Simulation summary

[MS-B86bl] BaNbSb2O8 (P-3m1, trigonal) (remark: doubtful: it includes the strain energy of another functional's geometry): formation energy = -1.71 eV/atom
[HSE06] Cd7Al (Fm-3m, cubic): shear modulus (Hill average) = 21.15 GPa, Young's modulus (Hill average) = 55.91 GPa, elastic constant C11 = 96.52 GPa, elastic constant C12 = 30.08 GPa, elastic constant C44 = 15.51 GPa, Poisson's ratio (Hill average) = 0.322
[HISS] D022 niobium trialuminide (I4/mmm, tetragonal), +2% equibiaxial strain in (110): computed band gap = 0.00 eV; vs measured: unstrained NbAl3 (phase not stated): band gap = 0 eV (metallic, no gap)
[PET-OMat-S (machine-learned potential)] Y4HfZr3O14 (R-3m): volume = 13.3 Å³/atom
[r²SCAN+D3(BJ)] Sc5Bi (Cmmm, orthorhombic): computed band gap = 0.00 eV
[r²SCAN+D3(BJ)-ATM] SrGaAlS4 (P4/nbm): hole mass (harmonic mean over directions) = 0.895 m_e
[PBEsol] HfZr3NbN5 (Imm2, orthorhombic), +4.5% [001]/[010] shear strain: density of states within about 0.2 eV of the Fermi level = 0.355 states/eV per atom, energy relative to the unstrained cell = 8.873 meV/atom, shear stress = 5.446 GPa
[r²SCAN] ScCu2O4 (I41/a): volume = 9.9 Å³/atom